formula & space group & case & theory & remark & result & experiment \\
\hline
C26H16O2 & P21/c & +1% isotropic strain within the (010) plane & r2SCAN+D3(BJ) & - & calculated smallest direct gap 1.990 eV & - \\
WCo4Rh4 & Cm & - & HSE12 & - & net magnetic moment 1.05 μB/atom & - \\
YRh2Al2 & I4/mmm & - & r2SCAN & - & elastic constant C33 173.4 GPa; elastic constant C44 32.32 GPa; Poisson's ratio (Hill average) 0.399; longitudinal speed of sound in a polycrystal 5.060 km/s; transverse speed of sound in a polycrystal 2.078 km/s; elastic Debye temperature 268.8 K & - \\
CaRuO4 & I41/amd & - & LDA & - & largest spin moment on one atom 0.946 μB & - \\
neon (Ne) & Im-3m & - & HSE06+D3 & doubtful: two programs disagree under rVV10 & density 1.850 g/cm³; mean distance to the nearest neighbour 2.865 Å; lattice constant a 3.309 Å; mean distance from the Ne site to its 8 nearest neighbours 2.865 Å & Ne (solid, Fm-3m): density = 1484 kg/m³ (20 K) \\
MgNi2Al & P63/mmc & - & HSE06 & - & calculated band gap 0.00 eV & - \\
KHgCl3 & Pm-3m & - & HSE12s & - & longitudinal speed of sound in a polycrystal 3.504 km/s; transverse speed of sound in a polycrystal 1.655 km/s; elastic Debye temperature 179.9 K & - \\
Sr2HfNbSe6 & P4/mmm & - & revTPSS & - & reflectance at 589 nm 40.79 %; refractive index at 589 nm 2.244; extinction coefficient at 589 nm 2.153; refractive index at 193 nm 1.659; extinction coefficient at 193 nm 1.424 & - \\
C18H12N6NiS4 & P-1 & at 4 GPa & r2SCAN+D3(BJ) & - & lowest optical phonon at the zone centre (negative if imaginary) 52.86 cm⁻¹ & - \\
SrCoPdO6 & P-31m & ε_[0001] = +2%, uniaxial & HSE06 & - & largest spin moment on one atom 1.033 μB & - \\
CdHgO2 & I-42d & - & r2SCAN & - & formation energy -0.70 eV/atom & - \\
Ca2CdSbBi & Cmc21 & - & revM06 & - & calculated smallest direct gap 1.935 eV & - \\
Li2ScRuO6 & Fm-3m & - & MS0 & - & formation energy -1.74 eV/atom & - \\
TaNbC2 & P-3m1 & at 16 GPa & r2SCAN & doubtful & density of states within about 0.2 eV of the Fermi level 0.438 states/eV per atom & - \\
Gd2Pd6In & P-3m1 & ε_[0001] = -1.5%, uniaxial & PBEsol+DMFT & - & largest lasting moment of a d shell in the paramagnet 0.011 μB; largest instantaneous moment of a d shell 0.691 μB; mass enhancement of the quasiparticles 1.013 & - \\
MnNi4Ge6 & I-42m & - & PBEsol & - & net magnetic moment 0.35 μB/atom & - \\
SnSi6C3Ge4 & R3m & - & GFN1-xTB (tight binding) & - & volume 18.0 Å³/atom & - \\
SrGa4Ge3 & P4/mmm & - & M06-SX & - & density of states within about 0.2 eV of the Fermi level 0.310 states/eV per atom & - \\
Na2ZnSiSe4 & I-4 & at a pressure of 2 GPa & r2SCAN & - & volume 23.9 Å³/atom & - \\
C10H6S2 & P-1 & - & rVV10 & - & mean electron effective mass 1.45 m_e & - \\
B3N2As & Fmm2 & using the B3N2P cell parameters & r2SCAN+D3(BJ) & - & density of states within about 0.2 eV of the Fermi level 0.102 states/eV per atom & - \\
silicon diselenide (SiSe2) & Ibam & ε_[100] = -1.5%, uniaxial & LDA & - & hole mass (harmonic mean over directions) 1.482 m_e & - \\
C6H3Cl3 & C2/c & at a pressure of 2 GPa & r2SCAN+rVV10 & - & mean electron effective mass 2.48 m_e & - \\
NiPtF6 & P312 & - & r2SCAN & - & density 6.625 g/cm³; mean distance to the nearest neighbour 1.964 Å; lattice constant a 4.813 Å; lattice constant c 4.595 Å; mean distance from the Pt site to its 6 nearest neighbours 1.961 Å & NiPtF6 (LiSbF6 type, R-3): density = 6.35 g/cm³ (powder) \\
MgCdSSe & R3m & - & PBEsol & - & mean electron effective mass 0.15 m_e & - \\
Ge4Si3C & R3m & +3% (11-20) biaxial strain, out-of-plane dimension fixed & PET-OMat-S (machine-learned potential) & - & energy relative to the unstrained cell 19.93 meV/atom; mean in-plane stress, positive in tension 5.088 GPa & - \\
InZrCu4 & F-43m & - & HSE06 & - & density of states within about 0.2 eV of the Fermi level 0.436 states/eV per atom & - \\
VPtS3Se & Pm & - & rev-vdW-DF2 & - & volume 18.8 Å³/atom & - \\
Pd8Sn2Bi & C2/m & ε_[100] = -0.8%, uniaxial & r2SCAN & - & density of states within about 0.4 eV of the Fermi level 0.425 states/eV per atom; energy relative to the unstrained cell 0.302 meV/atom; uniaxial stress, positive in tension -0.630 GPa & - \\
MnFe6 & C2/m & - & MACE-MPA-0 (machine-learned potential) & not the ground state & bulk modulus 72 GPa & - \\
CuCd2InSe4 & I-42m & - & PET-OMAD-S+D3(BJ) (machine-learned potential) & - & shear modulus (Hill average) 16.59 GPa; Young's modulus (Hill average) 45.65 GPa; elastic constant C11 72.36 GPa; elastic constant C12 54.10 GPa; elastic constant C13 55.77 GPa; elastic constant C33 75.46 GPa & - \\
TaPd3 & Pmmn & - & MS1 & - & density of states within about 0.2 eV of the Fermi level 0.515 states/eV per atom & - \\